r²SCAN predicts that CsRbPdH₄ (I4̄m2) has a volume of 23.2 Å^3/atom.
GGA-PBEsol predicts that SrTiF6 (R-3m) (remark: doubtful) has a harmonic mean of the directional hole effective masses of 2.826 m₀.